{"compound": "polar Pca2_1 Hf0.5Zr0.5O2(001) slab between the (110) faces of two molybdenum electrodes shorted together", "system": "8 cation planes thick, ordered alloy, bcc Mo strained to fit the film, abrupt single-domain model, polarization counted from cubic fluorite, with Mg in place of all the outermost cations and 1 O removed for each outermost cation at its top interface, polarized away from the top interface", "method": "PBEsol on r²SCAN+rVV10 geometries", "remark": "not checked against measurements; the film became distorted at an interface", "ΔΦBn (top interface, vs. stoichiometric interface) [eV]": 0.91}
{"compound": "OH-terminated Si(111) (one OH per surface Si atom)", "system": "band of the Si-O stretch of OH bonded to Si (one mode per cell), lateral cell size 1.2 nm²", "method": "DFT-PBEsol", "remark": "not checked against measurements; an idealized termination", "infrared intensity I⊥ (per cell, field perpendicular to the surface plane) [km/mol]": 330}
{"compound": "F adsorbed on clean HfN(100), coverage 19.6 nm⁻²", "system": "removal of one surface atom as HfF4(g), lateral cell area of 0.81 nm²", "method": "rev-vdW-DF2//r²SCAN+rVV10", "remark": "not checked against measurements; a rebuilt layer, which a real surface needn't reach; an upper bound; the slab may be too thin", "removal energy at the easiest site found, with any ligands taken from the surface [eV]": 3.71}
{"compound": "InP", "system": "H_i–N_P, 0 charge state, S = 1/2, near-C3v symmetry", "method": "r²SCAN on HSE06 geometries", "integrated spin density summed over all H sites [electrons]": 0.20, "integrated spin density summed over all In sites [electrons]": 0.39, "integrated spin density summed over all N sites [electrons]": 0.07, "integrated spin density summed over all P sites [electrons]": 0.34}
{"compound": "non-crystalline In2O3", "system": "In atom (bonded to 6 O; 3.08 Å from the defect) at two interstitial H from a split H2 (charge 0; as one H on metal and a hydroxyl; the metals nearest to either H are In at 1.9 Å, In at 2.1 Å, In at 2.6 Å, In at 2.6 Å and In at 3.1 Å)", "method": "DFT-r2SCAN", "remark": "such values missed their lab check, which had only other elements; a learned potential made the glass; includes a lasting rearrangement of the glass", "C_Q(¹¹⁵In) [MHz]": -220, "quadrupole asymmetry parameter η": 0.49}
{"compound": "AlRu", "space_group": "Pm-3m", "system": "pair of carbon and hydrogen interstitials, CsCl prototype, 108 atoms in the defect-free supercell", "method": "DFT-r2SCAN", "remark": "not checked against measurements", "binding energy of the lowest-energy configuration found (positive = attractive) [eV]": 0.010}
{"compound": "Zr", "space_group": "P63/mmc", "system": "vacancy-assisted Sc migration, on the Zr sublattice, in a pair with one Zr vacancy", "method": "RPBE on r²SCAN geometries", "remark": "the same calculation in r2SCAN missed its lab check on differences between solutes", "diffusion activation energy at the equilibrium vacancy concentration [eV]": 2.73, "diffusion activation energy at constant vacancy concentration [eV]": 0.68}
{"compound": "H-terminated 4H-SiC(0001) (one H per surface Si atom)", "system": "etch step (*C)2Si(OH)2 + H2O(g) → (*C)Si(OH)3 + *CH (H2O breaking the Si-C back bond; once the site has reacted with 1 H2O), periodic slab with a lateral area of 0.98 nm²", "method": "r²SCAN+rVV10", "remark": "on the hexagonally stacked one of this polytype's two terraces", "dipole change Δμ per cell along the outward surface normal (adsorbed-product state minus starting surface) [e Å]": 0.13}
{"compound": "aqueous-phase Si-Si bond-breaking reaction of HF2⁻ with Si(OSiH3)(SiH3)2-SiH3 (a model compound for silicon underneath its native oxide layer)", "system": "associative attack at 1 molar etchant, with 3 more water molecules included explicitly", "method": "PBE0-D3(BJ)/SMD//B3LYP-D4", "remark": "this method missed its lab check", "free energy of activation ΔG_act (25 °C, max. rise from reactants or any prior minimum) [kJ/mol]": 87.9, "log10 of the reaction rate per bond in 1/s from the Eyring equation at 25 °C with 1 M etchant": -2.6}
{"compound": "single Ir_Si defect 4.4 Å beneath the Si-terminated t-WSi2(112) surface", "method": "RPBE on rescaled rev-vdW-DF2 geometries", "remark": "the same calculation in rev-vdW-DF2 missed its lab check on pure metals", "E_f(Ir_Si) with respect to solid Ir and Si [eV]": 2.22}
{"compound": "Ia-3 In2O3 with 4.8×10²⁰ Lu atoms/cm³ occupying 1.56% of the In positions", "system": "ordered neutral dopants, site CN = 6 (O neighbors), undoped-host lattice (r2SCAN), site sym. 2, w/o SOC", "method": "DFT-r2SCAN", "remark": "not checked against measurements", "calculated forbidden energy gap of the dopant-free host [eV]": 1.647}
{"compound": "Si32P4O74 model of phosphosilicate glass with one phosphorus atom per eight silicon atoms", "system": "reaction P-O + HBr → P-Br + H-O of one molecule with one P-O bond, single 1.6 Å bond picked for low TS energy, attacked P 4-fold coordinated by O, leaving O 2-fold coordinated by P, bond angle at that O 133°", "method": "r²SCAN+rVV10", "remark": "the glass is a bond-switching model", "ΔE_ZPE (free gas + empty glass → pre-reactive complex) [eV]": 0.04, "ΔZPE of reaction (vs. free molecule + bare glass) [eV]": 0.14}
{"compound": "breaking of the silicon-silicon bond in Si(SiH3)(OH)2-SiH3 (a molecular model of silicon) by the OH⁻ ion in water", "system": "no additional explicit waters, 1 M etchant, associative pathway", "method": "ωB97M-V/SMD//B3LYP-D4", "remark": "this method missed its lab check; with so few waters the separated reactants lie too high, so the etchant seems too reactive", "ΔEel(separated reactants → product complex) [kJ/mol]": -186.0}
{"compound": "otherwise H-covered 2×1 surface of diamond(001)", "system": "reaction NH2* → NH* + H* (decomposition of an adsorbed fragment; the group's H moves to a surface C atom that is bonded to its site) at the two atoms of one dimer (C-NH2 and bare C), 1.01 nm² slab cell", "method": "transition-state theory on HSE06-D3(BJ)//r²SCAN+rVV10", "remark": "r2SCAN+rVV10 missed its lab check on barriers", "log10 k (s⁻¹) for barrier crossing from the initial state of the path, 700 °C": 5.4, "log10 k (s⁻¹) for barrier crossing from the initial state of the path, 900 °C": 6.7, "log10 k (s⁻¹) for barrier crossing from the initial state of the path, 1100 °C": 7.7}
{"compound": "free-standing (001) slab of monoclinic (P21/c) ZrO2 with 6 cation layers", "system": "p(2×1), clean surfaces, 1 substitutional Nb at Zr sites with 1 N at O sites per 54 Å² cell, dopants in the second cation layer from the surface", "method": "one-shot HSE06 on r²SCAN+rVV10 orbitals and geometries", "remark": "not checked against measurements; the k-mesh can miss a band edge", "dopant-side surface ionization potential [eV]": 8.65, "IE (face away from the dopants) [eV]": 8.50, "electron affinity (EA) at the face closest to the dopants [eV]": 3.73, "far-side electron affinity [eV]": 3.58, "calculated electronic band gap (counting any surface states) [eV]": 4.92}
{"compound": "monoclinic HfO2", "space_group": "P21/c", "system": "Sr on Hf's site next to W on Hf's site, charge +1, spin 1/2, about C1 symmetry, nucleus: O with 2 Hf at 2.03 to 2.08 Å, 1 O at 2.07 Å and 1 Sr at 2.37 Å, with the most spin", "method": "DD-PBE0 on HSE06 geometries", "remark": "this charge is never the stable one", "isotropic part of the ¹⁷O hyperfine tensor [MHz]": -53.7, "A_dip(¹⁷O) (A∥ = A_iso + 2A_dip) [MHz]": -85.9, "¹⁷O NQCC [MHz]": -8.28, "net unpaired spin inside the atomic Voronoi polyhedron [electrons]": 0.524}
{"compound": "rhombohedral perovskite AlLaO3", "system": "Si_Al–N_O, charge +4, C1 symmetry, local vibrational mode: the 2nd highest of 5 found about its light atoms", "method": "DFT-r2SCAN", "remark": "its lab check passed, but had no case like this", "harmonic vibrational frequency shift on substituting ³⁰Si for the defect's ²⁸Si [cm^-1]": -12.4}
{"compound": "transition state for diffusion of N into the Si-terminated C49-TiSi2(021) surface", "system": "axes a < c < b, the most weakly bound atom of an adsorbed layer of 9.8 N atoms/nm² (8 per cell), with the others left on the surface, between its most stable site on the surface and that up to 2.37 Å deep", "method": "rev-vdW-DF2", "remark": "the real surface would probably be partly covered by its own adatoms; the layer reconstructs the surface, and other reconstructions may be lower; the highest saddle may be that of a move along the surface", "largest shift in a host atom's position caused by all nitrogen atoms in the cell [angstrom]": 0.92, "energy cost of the host-lattice distortion caused by all N atoms in the cell together [eV]": 4.02}
{"compound": "cubic AsB", "space_group": "F-43m", "system": "Si_B–C_As, charge 0, atom: C with 3 B at 1.72 Å and 1 Si at 1.89 Å, part of the defect", "method": "r²SCAN ΔSCF", "remark": "such values missed their lab check; one k-point can split like atoms by about 0.3 eV", "C 1s XPS chemical shift vs. C on the As site (q = -1) [eV]": 0.63, "initial-state contribution to the C 1s core-level shift relative to substitutional C on the As site in charge state -1 [eV]": 0.68, "final-state screening term in ΔEB(C 1s) relative to C_As(q = -1) [eV]": -0.05}
{"compound": "Ba in place of Al at the 180° domain wall on (11-20) in wurtzite AlN", "system": "the armchair inversion boundary, charge -1, one defect per 107 Å² of wall", "method": "HSE06 on r²SCAN+rVV10 geometries", "remark": "not checked against measurements; uncorrected for its images' field, which can attract the wall", "absolute difference in defect energy between the two domains [eV]": 0.000}
{"compound": "amorphous In-Ga-Zn oxide (In:Ga:Zn = 3:1:1)", "system": "O atom (bonded to 3 In; to 4 In without the defect; 3.74 Å from the defect) at interstitial H (charge -1; as a hydroxyl; nearest metals Zn at 2.3 Å, In at 2.5 Å, Zn at 2.5 Å, In at 2.7 Å and In at 3.0 Å)", "method": "DFT-r2SCAN", "remark": "such values missed their lab check; a learned potential made the glass; metals trap two of the electrons, and in HSE06 such forms are almost never as stable as charge +1", "¹⁷O QCC (C_Q) [MHz]": 4.38, "quadrupole asymmetry parameter η": 0.69}
{"compound": "gaseous MoSF4", "system": "name: tetrafluorosulfidomolybdenum", "method": "binary-encounter-Bethe (BEB) theory on G0W0 levels//ωB97X-D3(BJ)", "remark": "not checked against measurements", "total cross section for ionization by electron impact at 200 eV [Å²]": 10.5, "total cross section for ionization by electron impact at 500 eV [Å²]": 6.73, "total cross section for ionization by electron impact at 1000 eV [Å²]": 4.23}
{"compound": "amorphous Ga-Zn oxide (Ga:Zn = 1:1)", "system": "hydroxyl's O at interstitial H (charge +1)", "method": "HSE06 on r²SCAN geometries", "remark": "such values missed their lab check; a learned potential made the glass; some sites include a lasting rearrangement of the glass", "mean absolute nuclear quadrupole coupling constant C_Q of oxygen-17 across 32 sites [MHz]": 6.02, "unsigned ¹⁷O QCC (C_Q), min. over 32 sites [MHz]": 2.73, "unsigned ¹⁷O QCC (C_Q), max. over 32 sites [MHz]": 7.57, "1σ scatter of absolute ¹⁷O C_Q values over 32 sites [MHz]": 1.18, "average absolute quadrupolar coupling constant C_Q of O-17, 6 sites bonded to 2 Ga [MHz]": 7.20, "mean absolute ¹⁷O NQCC (C_Q) for the 12 sites with a first coordination shell of 1 Ga and 1 Zn [MHz]": 6.41}
{"compound": "a single Ru adatom on Cu(111) with Ru in a quarter of its top layer", "method": "DFT-PBEsol", "remark": "not checked against measurements; the adatom is metastable, as it's lower once it enters or rearranges the surface; it may sink or react before it hops; functionals disagree on its spin; the added element's arrangement is assumed", "surface migration energy by the hopping mechanism, easiest direction [eV]": 0.475, "Ea (exchange mechanism, adatom with surface atom) [eV]": 1.059}